First-principles data

| compound | symmetry | case | theory | remark | highest Γ-point phonon frequency [cm⁻¹] |
|---|---|---|---|---|---|
| Ca₈AgPd₃ | P422, no. 89 | - | PBEsol | without LO-TO splitting | 210 |
| Ba₃Hf₂SnO₉ | P3̄m1, no. 164 | - | PET-OMAD-S (machine-learned potential) | without LO-TO splitting | 774 |
| La2Pd2PBiO2 | P4mm | - | r²SCAN | without LO-TO splitting | 383 |
| Ta₂Co | I4/mcm, no. 140 | biaxial ε∥ = -1%, (110) plane | PET-OMAD-S (machine-learned potential) | without LO-TO splitting | 301 |
| AgHg₂GaSe₂S₂ | Cm, no. 8 | - | r²SCAN | without LO-TO splitting | 341 |
| ZrIr₂As₂ | I4/mmm, no. 139 | - | MACE-MPA-0 (machine-learned potential) | doubtful: it relaxed to a cell whose proportions differ from the given one's by over 8%; without LO-TO splitting | 275 |
| Au₂PdIn | I4̄m2, no. 119 | - | PBEsol | without LO-TO splitting | 158 |
| MoTi₂SiC₄ | P3m1, no. 156 | - | r²SCAN | without LO-TO splitting | 788 |
| HfTiNbGe | P4mm, no. 99 | in the unit cell of HfTiNbSn | MACE-MPA-0 (machine-learned potential) | without LO-TO splitting | 204 |
| rock-salt magnesium selenide | - | under +5.4% shear between [110] and [001] | PET-OMAD-S (machine-learned potential) | without LO-TO splitting | 190 |
| Cd4LaY | F-43m | - | PBEsol | without LO-TO splitting | 181 |
| Sc3GaN4 | Cmmm | - | PBEsol | without LO-TO splitting | 663 |
| aluminum | Cmcm, no. 63 | - | PET-OMAD-S (machine-learned potential) | without LO-TO splitting | 344 |
| ordered Hg₀.₇₅Zn₀.₂₅Te | Amm2, no. 38 | under an applied pressure of 4 GPa | r²SCAN | without LO-TO splitting | 186 |
| Sc₈S₅O₇ | C2, no. 5 | - | MACE-MPA-0 (machine-learned potential) | without LO-TO splitting | 545 |
| Sc₂ZrPdPt₂ | C2/c, no. 15 | biaxial ε∥ = +2%, (001) plane | PBEsol | without LO-TO splitting | 232 |